According to r²SCAN, the (011) surface of La2FeO5 (space group P21/c) has an E_ads(OH) of -0.14 eV.